{"compound": "Zr₂CO (110)", "space_group": "C2/c", "system": "ZrO-terminated, with O beneath", "method": "r2SCAN meta-GGA", "vacuum work function [eV]": 3.2}
{"compound": "YF₃", "space_group": "P3̄c1", "system": "zirconium incorporated on the yttrium sublattice (ZrY)", "method": "r2SCAN with HSE06 band edges", "zero-phonon line (ZPL) for hole capture at q = 0 [eV]": 7.18, "relaxation energy for hole capture in charge state 0 [eV]": 1.91, "mean energy of the phonons coupled to hole capture by a centre of charge 0 [meV]": 43, "lower bound on the HR factor for hole capture at charge 0": 43.9, "classical barrier ΔE_b for non-radiative hole capture in the 0 charge state [eV]": 3.64, "free-to-bound emission peak (radiative hole capture, initial q = 0) [eV]": 5.27}
{"compound": "ErIrGe2", "space_group": "Immm", "system": "(100) surface, ending in ErIrGe2 over ErIrGe2", "method": "r2SCAN meta-GGA", "direction-averaged surface stress (tensile positive) [N/m]": 1.7}
{"compound": "M-YTaO₄", "space_group": "C2/c", "system": "tantalum-on-yttrium antisite defect (TaY)", "method": "r2SCAN with HSE06 band edges", "photoluminescence linewidth at 300 K for recombination of a valence-band hole with the defect in charge state +1 [eV]": 0.65}
{"compound": "AlAs", "system": "pair made of tellurium incorporated on the arsenic sublattice and an aluminum monovacancy (TeAs–VAl)", "method": "HSE06 hybrid DFT", "remark": "another spin is within 0.1 eV", "total magnetic moment in charge state +1 [μB]": 1, "total magnetic moment in charge state 0 [μB]": 2}
{"compound": "Bi₄Sb₂S₉ (111̄)", "space_group": "C2/c", "system": "terminated by a half-occupied layer of Bi₂S₂, with S beneath, from the bulk band edges", "method": "r2SCAN+rVV10", "E_vac − E_VBM [eV]": 5.3}
{"compound": "Sc₃As₂S", "space_group": "P3̄m1", "method": "r2SCAN meta-GGA", "volume per atom [Å^3/atom]": 20}
{"compound": "Ti3CN2", "space_group": "Immm", "system": "(011) surface, ending in Ti over C", "method": "r2SCAN meta-GGA", "vacuum work function [eV]": 3.2}